Simulation summary

monoclinic hafnia, (Ti(Hf) + Zr(Hf)) complex, charge 0, atom: O with 1 Ti at 1.92 Å, 1 Zr at 2.09 Å and 1 Hf at 2.16 Å, 1.9 Å from the defect / HSE06 ΔSCF on r2SCAN geometries (remark: such values missed their lab check) / O 1s XPS chemical shift vs. the equivalent site in the defect-free crystal -0.02 eV / O 1s BE shift referenced to the mean over O sites in the pristine host -0.28 eV
amorphous In-Zn oxide (In:Zn = 5:1), O atom (neighbours In at 2.11 Å (which has 5 O), In at 2.16 Å (6 O), In at 2.31 Å (6 O), In at 2.36 Å (6 O)), defect-free, quenched sample 3 / LAK ΔSCF on r2SCAN geometries (remark: not checked against measurements; a learned potential made the glass) / core-electron binding energy shift ΔCEBE of O 1s from the O mean in the defect-free film -0.08 eV
amorphous HfO2 on an amorphous SiO2 substrate, O atom (bonded to 3 Hf at 2.05 to 2.37 Å; 5.3 Å from the defect's centre; 2.5 Å into the amorphous HfO2 from the interface) at interstitial H (charge -1; 1.8 Å into the amorphous SiO2 from the interface) in a stack / PBEsol ΔSCF on HSE06 geometries (remark: atoms' shifts narrowly missed their lab check; one small model of the interface) / O 1s BE shift (reference: mean peak position inside the amorphous HfO2, defect absent) -0.02 eV / ΔE_init(O 1s) relative to the mean binding energy inside defect-free a-HfO2 0.01 eV / O 1s CLS, screening part (ref. mean line inside defect-free a-HfO2) -0.03 eV
amorphous ZrO2 between TiN(001) electrodes with 5.2 more O per nm², O atom (bonded to 1 Ti at 1.87 Å and 2 Zr at 2.12 to 2.22 Å; 2.8 Å from the defect's centre; 1.9 Å into the amorphous ZrO2 from the electrode's outer plane) at F on O's site (1.9 Å into the amorphous ZrO2 from the electrode's outer plane) in a stack / PBEsol ΔSCF on r2SCAN geometries (remark: atoms' shifts narrowly missed their lab check; one small model of the interface; the shift's zero is unsure by a few tenths of an eV) / O 1s core-level shift relative to the mean binding energy 3 to 5.5 Å from the metal in defect-free amorphous ZrO2 0.00 eV / initial-state contribution to the O 1s core-level shift relative to the average line 3 to 5.5 Å from the metal in defect-free amorphous ZrO2 0.33 eV / core-hole screening contribution to the O 1s binding energy shift, referenced to the average over sites 3–5.5 Å from the metal in defect-free a-ZrO2 -0.33 eV
amorphous mixed oxide of indium, gallium and zinc in the atomic proportions 1:2:1, O atom (neighbours Ga at 1.81 Å (which has 4 O), Zn at 2.01 Å (4 O), Zn at 2.06 Å (5 O), In at 2.24 Å (7 O)), defect-free quenched configuration #5 / r2SCAN ΔSCF (remark: not checked against measurements; a learned potential made the glass) / core-electron binding energy shift ΔCEBE of O 1s from the O mean in the defect-free film -0.51 eV
o-phase Hf0.5Zr0.5O2(100) on an amorphous Al2O3 layer, added O atom (bonded to 3 Al at 1.76 to 1.86 Å; 3.4 Å into the amorphous Al2O3 from the interface) at interstitial O (charge -2; 3.4 Å into the amorphous Al2O3 from the interface) in a stack / r2SCAN ΔSCF on HSE06 geometries (remark: atoms' shifts narrowly missed their lab check; one small model of the interface; the alloy is an ordered stand-in; includes a wider rearrangement of the stack; a lower structure may be missing; includes this model's interface dipole) / ΔEB(O 1s) relative to the mean defect-free o-Hf0.5Zr0.5O2 line -0.32 eV
a-SiO2 on a-InGaZnO4 (model 2), O atom (bonded to 1 H at 0.97 Å, 1 Ga at 1.98 Å, 1 Zn at 2.22 Å and 1 In at 2.24 Å; bonded to the added H; 3.1 Å into the amorphous InGaZnO4 from the interface) at Mg on Ga's site with added H (charge 0; 3.3 Å into the amorphous InGaZnO4 from the interface) in a stack / r2SCAN ΔSCF on HSE06 geometries (remark: atoms' shifts narrowly missed their lab check; one small model of the interface) / O 1s core-level shift (CLS) referenced to the same atom in the defect-free cell 2.08 eV
amorphous HfO2 on an amorphous InGa3Zn2O8 substrate, O atom (bonded to 3 Hf at 2.05 to 2.11 Å; 4.0 Å from the defect's centre; 3.9 Å into the amorphous HfO2 from the interface) at an O vacancy (charge +2; 5.8 Å into the amorphous HfO2 from the interface) in a stack / HSE06 ΔSCF (remark: atoms' shifts narrowly missed their lab check; one small model of the interface) / O 1s BE shift (reference: mean peak position inside the amorphous HfO2, defect absent) 0.20 eV
amorphous In-Ga-Zn oxide (In:Ga:Zn = 1:3:2), O atom (of a hydroxyl; neighbours Zn at 2.05 Å (which has 4 O), Zn at 2.15 Å (4 O), In at 2.30 Å (5 O); H at 0.970 Å; 0.97 Å from the defect) at interstitial H (charge -1; as a hydroxyl; nearest metals Zn at 2.6 Å, Zn at 2.7 Å, Ga at 2.7 Å, In at 2.8 Å and Ga at 2.9 Å) / LAK ΔSCF on r2SCAN geometries (remark: a learned potential made the glass; metals trap two of the electrons, and in HSE06 such forms are almost never as stable as charge +1; without the cell's charged background, about 0.2 eV higher per unit of positive charge) / core-electron binding energy shift ΔCEBE of O 1s from the O mean in the defect-free film 0.55 eV
non-crystalline In-Ga oxide of metal composition In:Ga = 3:1, hydroxyl's O at interstitial H (charge -1; with two electrons trapped on metals) / r2SCAN ΔSCF (remark: a learned potential made the glass; without the cell's charged background, about 0.2 eV higher per unit of positive charge; most sites may ionize in a larger cell; some sites aren't minima in HSE06; some sites include a lasting rearrangement of the glass; most sites are probably less stable than at charge +1) / mean shift in O 1s core-electron binding energy (ΔCEBE) across 32 sites, measured from the oxygen average in the defect-free film 1.00 eV / shift in O 1s core-electron binding energy (ΔCEBE) from the O average of the film without defects, minimum of 32 sites 0.31 eV / ΔBE(O 1s) relative to the O mean in the defect-free film (max of 32 sites) 2.00 eV / average O 1s binding energy shift of the 13 O atoms coordinated by 2 In, with respect to the O average in the defect-free film 0.92 eV / O 1s core-level shift (CLS) from the mean O 1s binding energy of the defect-free film, averaged over the 5 sites with 2 In and 1 Ga nearest neighbours 1.28 eV / average O 1s binding energy shift of the 9 O atoms coordinated by 3 In, with respect to the O average in the defect-free film 0.98 eV
orthorhombic Hf0.5Zr0.5O2(100) on amorphous SiO2, O atom (bonded to 2 Si at 1.59 Å with an angle of 145°; 4.7 Å from the defect's centre; 5.8 Å into the amorphous SiO2 from the other interface) at an O vacancy (charge 0; 3.0 Å into the amorphous SiO2 from the interface) in a stack / PBEsol ΔSCF on HSE06 geometries (remark: atoms' shifts narrowly missed their lab check; one small model of the interface; the alloy is an ordered stand-in) / O 1s core-level shift (CLS) referenced to the same atom in the defect-free cell -0.06 eV / initial-state contribution to the O 1s core-level shift relative to the same atom without the defect -0.04 eV / core-hole screening contribution to the O 1s shift with respect to the same atom in the absence of the defect -0.02 eV
amorphous HfO2 film on a monolayer of WS2, O atom (bonded to 4 Hf at 2.06 to 2.44 Å; 4.2 Å from the defect's centre; 4.1 Å into the amorphous HfO2 from the other interface) at an O vacancy (charge +2; 6.2 Å into the amorphous HfO2 from the interface) in a stack / PBEsol ΔSCF on HSE06+D3(BJ) geometries (remark: atoms' shifts narrowly missed their lab check; one small model of the interface; includes a wider rearrangement of the stack) / O 1s core-level shift (CLS) referenced to the same atom in the defect-free cell 0.82 eV / initial-state contribution to the O 1s core-level shift relative to the same atom without the defect 0.91 eV / core-hole screening contribution to the O 1s shift with respect to the same atom in the absence of the defect -0.09 eV
bare α-Al2O3(0001), O atom (bonded to C and Ti) of intact adsorbed Ti(OiPr)4, coverage 0.73 per nm² / HSE06 ΔSCF on r2SCAN+rVV10 geometries (remark: not checked against measurements) / ΔBE of O 1s with respect to O bonded to C and Ti in isolated gas-phase titanium tetraisopropoxide -0.11 eV
non-crystalline In-Zn oxide of metal composition In:Zn = 1:1, O atom (neighbours Zn at 1.92 Å (which has 4 O), In at 2.16 Å (6 O), In at 2.26 Å (5 O), In at 2.28 Å (6 O)), defect-free quenched configuration #7 / r2SCAN ΔSCF (remark: not checked against measurements; a learned potential made the glass) / core-electron binding energy shift ΔCEBE of O 1s from the O mean in the defect-free film -0.11 eV
hydroxylated hexagonal La2O3(0001) surface at a coverage of 10.0 OH nm⁻², surface O atom (bonded to 3 La, and to Al of the adsorbate; 0.4 Å below the adsorbate-free surface's top heavy atom) beside the adsorbed product of the step O-H* + O-AlMe2* → (O)2AlMe* + CH4 (earlier: AlMe3 monomer binds at O-H and loses Me as CH4), θ = 0.83 nm⁻² / r2SCAN ΔSCF on r2SCAN+rVV10 geometries (remark: its lab check passed, but had no case like this; one of several forms of this termination; the surface is metastable, as it has a lower form; the substrate's O line converged slowly; the product may have lower forms; a little less sure, as it converged slowly) / O 1s binding energy shift relative to the substrate peak 0.59 eV / final-state contribution to the O 1s core-level shift relative to the substrate peak 0.56 eV
HfZrO4 (space group Pc), La on Hf's site next to Ta on Hf's site, polar orthorhombic phase, Hf and Zr in alternate (001) planes, charge 0, atom: O with 1 Ta at 1.88 Å, 1 Zr at 2.22 Å and 1 La at 2.43 Å, 1.9 Å from the defect / PBEsol ΔSCF on r2SCAN geometries (remark: such values missed their lab check) / O 1s XPS chemical shift vs. the equivalent site in the defect-free crystal 0.31 eV / O 1s BE shift referenced to the mean over O sites in the pristine host 0.08 eV